Within PBE0-D3(BJ)//ωB97X-D3(BJ), the gas-phase dissociative ionization e⁻ + Zr(OMe)3(OSiMe3) → Zr(OMe)2(OSiMe3)⁺ (rearranged) + OCH3 + 2 e⁻ (remark: not checked against measurements) is found to have a thermochemical threshold energy at 0 K of 10.31 eV.

dissociative electron capture by gaseous Ta(CH=CH2)Cl₄ giving neutral TaCl₄ and C₂H₃⁻ was studied in CCSD(T)//ωB97X-D3(BJ) (remark: not checked against measurements), where its thermochemical threshold energy at 0 K equals 2.07 eV.

the gas-phase dissociative electron attachment e⁻ + BMe2(NiPr2) → BMe(NiPr2) + CH3⁻ was studied in ωB97M-V//ωB97X-D3(BJ) (remark: not checked against measurements), where its thermochemical threshold energy at 0 K equals 4.26 eV.

the gas-phase dissociative electron attachment e⁻ + PCl2(hmds) → PCl(hmds) + Cl⁻ (hmds: bis(trimethylsilyl)amido) was studied in PBE0-D3(BJ)//ωB97X-D3(BJ) (remark: not checked against measurements), where its thermochemical threshold energy at 0 K equals -0.17 eV.